Simulation summary

Zr2GaSi in Amm2 was studied in r2SCAN, where its elastic constant C44 equals 75.9 GPa, its elastic constant C55 equals 66.8 GPa and its elastic constant C66 equals 147 GPa.
Within r2SCAN, NaScS₂ in R3̄m is found to have an elastic constant C11 of 128 GPa, an elastic constant C12 of 32.3 GPa, an elastic constant C13 of 27.8 GPa, an elastic constant C33 of 88.7 GPa, an elastic constant C44 of 33.2 GPa and an elastic constant C14 of 7.1 GPa.